First-principles data

amorphous InGaZnO4 of low density (4.75 g/cm³), O atom (bonded to 2 In, 1 Ga and 1 Zn; 2.51 Å from the defect) at interstitial H (charge -1; as H on metal; nearest metals In at 1.9 Å, In at 2.1 Å, In at 2.8 Å, In at 2.8 Å and Zn at 2.9 Å) by r2SCAN (remark: such values missed their lab check; a learned potential made the glass; the structure isn't a minimum in HSE06; usually not the lowest form at this charge) → NQCC C_Q for ¹⁷O 2.90 MHz, quadrupolar asymmetry parameter η_Q 0.76